Simulation summary

Compound; Symmetry; System; Functional; Result
Sc2Pt4AlSi; #38; substitutional zinc on the platinum site (Zn_{Pt}) (next to 2 Al, 4 Pt, 4 Sc and 1 Si), 1 of 24 replaced; HSE06; DOS near E_F (about ±0.4 eV) 0.219 states/eV per atom
Ti3ZnC2; #194; substitutional hafnium on the titanium site (Hf_{Ti}) (3-fold site), 1 of 24 replaced; GAM; DOS near E_F (about ±0.4 eV) 0.515 states/eV per atom
Ta7Nb7V7C13P; #146; -; HSE06; DOS near E_F (about ±0.4 eV) 0.345 states/eV per atom
inverse perovskite Sc3InN; -; -; HSE06; DOS near E_F (about ±0.4 eV) 0.381 states/eV per atom
Ca2AuNi3Ge4; #115; -; PBEsol; DOS near E_F (about ±0.4 eV) 0.516 states/eV per atom
Ti3Ru; #123; -; HSE06; DOS near E_F (about ±0.4 eV) 0.809 states/eV per atom
full-Heusler HfCo2Sn; -; substitutional palladium on the cobalt site (Pd_{Co}), 1 of 16 replaced; r2SCAN; "DOS near E_F (about ±0.4 eV) 0.167 states/eV per atom; spin polarisation near the Fermi level 74.95 %; net μ_spin per cell 17 μ_B; largest single-site spin moment (m_max) 1.338 μ_B"
Co2Pt3NiCu2; #2; -; HSE06; "DOS near E_F (about ±0.4 eV) 0.300 states/eV per atom; spin polarisation near the Fermi level -20.55 %; largest single-site spin moment (m_max) 2.257 μ_B"
La3Pt9ZnB2; #164; -; r2SCAN+SOC; DOS near E_F (about ±0.4 eV) 0.228 states/eV per atom
Sc4ZnN3; P63/mmc; C substituting for N (site 2 of 2), 16.7% C; r2SCAN+D3(BJ)-ATM; DOS near E_F (about ±0.4 eV) 0.369 states/eV per atom
Au6AgIn2Sb; Cm; -; HSE06; DOS near E_F (about ±0.4 eV) 0.247 states/eV per atom
LaAg3Al2; P6/mmm; Au substituting for Ag, 16.7% Au; mBEEF; DOS near E_F (about ±0.4 eV) 0.472 states/eV per atom
Rh2Pt; #164; -; PBEsol; DOS near E_F (about ±0.4 eV) 1.510 states/eV per atom
TaIrCoAl; P4mm; neutral Al vacancy, 32-atom cell; r2SCAN; DOS near E_F (about ±0.4 eV) 0.666 states/eV per atom
Zr6FeNi; Fmmm; -; r2SCAN; "DOS near E_F (about ±0.4 eV) 0.917 states/eV per atom; spin polarisation near the Fermi level -10.71 %; largest single-site spin moment (m_max) 1.351 μ_B"
YTi2Pd9; #123; -; HSE06; DOS near E_F (about ±0.4 eV) 0.150 states/eV per atom
Ta5MoCo4; #123; -; PBEsol; DOS near E_F (about ±0.4 eV) 1.117 states/eV per atom
Ba2Zn7Al; #115; substitutional gold on the zinc site (Au_{Zn}) (site 4 of 5), doped with 14.3% gold; HSE06; DOS near E_F (about ±0.4 eV) 0.523 states/eV per atom
Hf2WCr3; #166; substitutional zirconium on the hafnium site (Zr_{Hf}), doped with 6.25% zirconium; r2SCAN+rVV10; DOS near E_F (about ±0.4 eV) 0.605 states/eV per atom
AuSnSb; #216; substitutional germanium on the antimony site (Ge_{Sb}), 1 of 8 replaced; AM05; DOS near E_F (about ±0.4 eV) 0.408 states/eV per atom
TaNbW2S8; #187; -; rVV10; DOS near E_F (about ±0.4 eV) 0.372 states/eV per atom
Ag7Au2; #12; -; optB86b-vdW; DOS near E_F (about ±0.4 eV) 0.265 states/eV per atom
Sc7CBr12; #146; substitutional sulfur on the bromine site (S_{Br}) (site 3 of 4), 1 of 24 replaced; HISS; DOS near E_F (about ±0.4 eV) 0.181 states/eV per atom
BaAu3Ga2; P6/mmm; neutral Ga-on-Ba antisite, 36-atom cell; HSE06; DOS near E_F (about ±0.4 eV) 0.354 states/eV per atom